180°-twisted WS₂-on-MoS₂ bilayer with eclipsed cations and staggered anions (AbA CbC), notation starts at the bottom, capitals mark anions, common in-plane lattice imposed, charge added by symmetric dual gating, carriers thermalized at 300 K, structure kept fixed / r²SCAN+rVV10 (remark: not checked against measurements) / electronic free energy relative to AbA BaB stacking with 3×10¹³ electrons per cm² 16.28 meV per unit cell